First-principles data

Formula & Space group & Functional & Remark & Result \\
\hline
rhombohedral CaY$_2$SnO$_6$ & R3, #146 & optB86b-vdW & doubtful: it includes the strain energy of another functional's geometry & enthalpy of formation -3.14 eV per atom \\
rhombohedral Mn$_2$Nb$_5$ & R$\bar{3}$m, #166 & r2SCAN+rVV10 & - & near-Fermi-level density of states (DOS, window half-width ≈ 0.2 eV) 0.754 states/eV per atom \\